Computed values

Calculations on a Ga atom (with a share of the trapped electrons; neighbours O at 1.89, 1.90, 1.95 and 2.19 Å; nearest metal Zn at 2.60 Å; 3.64 Å from the defect) at an O vacancy holding one H (charge -1; as H on metal; the missing O was bonded to 2 In and 2 Zn; nearest metals Zn at 1.8 Å, In at 2.1 Å, Zn at 2.1 Å, In at 2.4 Å and Ga at 3.3 Å) in amorphous InGaZnO4 (cooled at 270 K/ps) with LAK ΔSCF on r2SCAN geometries (remark: not checked against measurements; a learned potential made the glass; it may ionize in a larger cell; metals trap two of the electrons, and in HSE06 such forms are almost never as stable as charge +1; without the cell's charged background, about 0.2 eV higher per unit of positive charge) yield a core-level Ga 2p binding-energy shift (relative to its element's mean in the defect-free film) of -0.68 eV. Calculations on hydrogen transfer from adsorbed NH2N to the N-terminated ε-TaN(10-11) surface to form adsorbed NHN with optB88-vdW//rev-vdW-DF2 (remark: not checked against measurements) yield a reaction energy (each species adsorbed separately) of -1.19 eV. With B2GP-PLYP-D3(BJ)//ωB97X-D3(BJ), we obtain for TiCl⁻ formation by electron attachment to gas-phase TiFCl with loss of a neutral fluorine atom (remark: not checked against measurements) a thermochemical threshold energy at 0 K of 5.29 eV. With scalar-relativistic CCSD(T), we obtain for the titanium–lutetium neutral-atom pair in isolation (lowest state found, referenced to the free atoms) (remark: not checked against measurements) an interaction energy (1.8 Å apart) of 3.013 eV and an interaction energy (2.2 Å apart) of 0.015 eV.